Calculated properties

Q: What does PBEsol give for Li₂TiF₆ (No. 162)?
A: The Hill shear modulus is 39.23 GPa, the modulus of elasticity (Hill average) is 97.01 GPa, the elastic stiffness constant C11 is 104.0 GPa and the elastic stiffness constant C12 is 30.47 GPa.

Task: estimate the PET-MAD-S 1.6 (machine-learned potential) result for V₃Rh₂Pt (No. 123).
Answer: Hill shear modulus 95.53 GPa, modulus of elasticity (Hill average) 250.5 GPa, elastic stiffness constant C11 391.5 GPa, elastic stiffness constant C12 102.8 GPa, elastic stiffness constant C13 165.7 GPa and elastic stiffness constant C33 338.3 GPa

Task: estimate the HSE06 result for Pb₃SrO₄ (No. 65).
Answer: Hill shear modulus 44.90 GPa, modulus of elasticity (Hill average) 116.6 GPa, Poisson's ratio from the Hill-averaged bulk and shear moduli 0.298, polycrystalline longitudinal elastic wave velocity vl 4.137 km/s, transverse acoustic velocity vT in polycrystalline form 2.217 km/s and θD from the mean sound velocity 283.6 K

Task: estimate the SevenNet-l3i5 (machine-learned potential) result for YPd₇Si₂ (No. 139).
Answer: Hill shear modulus 48.34 GPa, modulus of elasticity (Hill average) 131.1 GPa, elastic stiffness constant C11 208.8 GPa, elastic stiffness constant C12 136.8 GPa, elastic stiffness constant C13 113.8 GPa and elastic stiffness constant C33 222.3 GPa

Q: What does HSE06 give for CsHBr₂ (No. 140)?
A: The Hill shear modulus is 4.41 GPa, the modulus of elasticity (Hill average) is 11.41 GPa, the elastic stiffness constant C11 is 15.01 GPa, the elastic stiffness constant C12 is 8.54 GPa, the elastic stiffness constant C13 is 5.72 GPa and the elastic stiffness constant C33 is 13.57 GPa.

Task: estimate the SevenNet-l3i5 (machine-learned potential) result for La₄PdPtN₄ (No. 65).
Answer: Hill shear modulus 41.51 GPa, modulus of elasticity (Hill average) 111.0 GPa, largest normal-mode wavenumber at the simulation cell's Brillouin-zone center 535.6 cm^-1, alloy formation enthalpy from the I4/mmm parent compounds La₂PtN₂ and La₂PdN₂ -1.744 meV atom⁻¹, Poisson's ratio from the Hill-averaged bulk and shear moduli 0.337 and polycrystalline longitudinal elastic wave velocity vl 4.514 km/s

Q: What does PBEsol give for VPO5 (P4/nmm)?
A: The Hill shear modulus is 36.18 GPa, the modulus of elasticity (Hill average) is 89.31 GPa, the elastic stiffness constant C11 is 231.9 GPa, the elastic stiffness constant C12 is 83.51 GPa, the elastic stiffness constant C13 is 22.68 GPa and the elastic stiffness constant C33 is 28.91 GPa.

Task: estimate the EAM (force field) result for Fe₆Co (No. 139).
Answer: Hill shear modulus 77.22 GPa, modulus of elasticity (Hill average) 201.8 GPa, elastic stiffness constant C11 226.0 GPa, elastic stiffness constant C12 147.3 GPa, elastic stiffness constant C13 147.2 GPa and elastic stiffness constant C33 226.9 GPa

Q: What does PET-OMAD-S (machine-learned potential) give for SrCaMg2Zn2Ge4 (C222)?
A: The Hill shear modulus is 27.54 GPa, the modulus of elasticity (Hill average) is 70.58 GPa, the largest normal-mode wavenumber at the simulation cell's Brillouin-zone center is 280.4 cm^-1, the alloy formation enthalpy from the I-4m2 parent compounds SrMgZnGe₂ and CaMgZnGe₂ is 2.533 meV atom⁻¹, the Poisson's ratio from the Hill-averaged bulk and shear moduli is 0.281 and the polycrystalline longitudinal elastic wave velocity vl is 4.341 km/s.

Q: What does SevenNet-l3i5 (machine-learned potential) give for Ca₅MgTe₅S (No. 8)?
A: The Hill shear modulus is 19.48 GPa, the modulus of elasticity (Hill average) is 49.51 GPa, the largest normal-mode wavenumber at the simulation cell's Brillouin-zone center is 219.2 cm^-1, the alloy formation enthalpy from the C2/m parent compounds Ca₅MgS₆ and Ca₅MgTe₆ is 23.56 meV atom⁻¹, the Poisson's ratio from the Hill-averaged bulk and shear moduli is 0.270 and the polycrystalline longitudinal elastic wave velocity vl is 3.890 km/s.

Q: What does PET-MAD-S 1.6 (machine-learned potential) give for AuCuSn₂ (No. 148)?
A: The Hill shear modulus is 24.14 GPa, the modulus of elasticity (Hill average) is 65.97 GPa, the elastic stiffness constant C11 is 107.5 GPa, the elastic stiffness constant C12 is 77.27 GPa, the elastic stiffness constant C13 is 55.75 GPa and the elastic stiffness constant C33 is 149.7 GPa.

Task: estimate the PET-OMat-S (machine-learned potential) result for Ba₄Pd₈As₄BiSb₃ (No. 38).
Answer: Hill shear modulus 31.86 GPa, modulus of elasticity (Hill average) 82.57 GPa, largest normal-mode wavenumber at the simulation cell's Brillouin-zone center 193.9 cm^-1, alloy formation enthalpy from the I4/mmm parent compounds BaPd₂AsSb and BaPd₂AsBi 0.886 meV atom⁻¹, Poisson's ratio from the Hill-averaged bulk and shear moduli 0.296 and polycrystalline longitudinal elastic wave velocity vl 3.720 km/s

Q: What does GFN1-xTB (tight binding) give for VPd₁₂ (No. 204)?
A: The Hill shear modulus is 32.45 GPa, the modulus of elasticity (Hill average) is 90.47 GPa, the elastic stiffness constant C11 is 195.5 GPa, the elastic stiffness constant C12 is 115.5 GPa, the elastic stiffness constant C44 is 28.22 GPa and the Poisson's ratio from the Hill-averaged bulk and shear moduli is 0.394.

Task: estimate the PET-MAD-S 1.6 (machine-learned potential) result for B₅P₂AsBiSb (No. 1).
Answer: Hill shear modulus 109.9 GPa, modulus of elasticity (Hill average) 256.4 GPa, largest normal-mode wavenumber at the simulation cell's Brillouin-zone center 724.0 cm^-1, alloy formation enthalpy from the P1 parent compounds B₅P₂AsSb₂ and B₅P₂AsBi₂ 1.010 meV atom⁻¹, Poisson's ratio from the Hill-averaged bulk and shear moduli 0.167 and polycrystalline longitudinal elastic wave velocity vl 6.823 km/s

Q: What does PET-MAD-S 1.6 (machine-learned potential) give for Y₃Sn₃Ge (No. 63)?
A: The Hill shear modulus is 36.79 GPa, the modulus of elasticity (Hill average) is 91.85 GPa, the largest normal-mode wavenumber at the simulation cell's Brillouin-zone center is 188.4 cm^-1, the Poisson's ratio from the Hill-averaged bulk and shear moduli is 0.248, the polycrystalline longitudinal elastic wave velocity vl is 4.187 km/s and the transverse acoustic velocity vT in polycrystalline form is 2.422 km/s.

Task: estimate the PBEsol result for RbCdInCl6 (P312).
Answer: Hill shear modulus 6.39 GPa, modulus of elasticity (Hill average) 16.95 GPa, elastic stiffness constant C11 34.08 GPa, elastic stiffness constant C12 17.94 GPa and elastic stiffness constant C13 11.11 GPa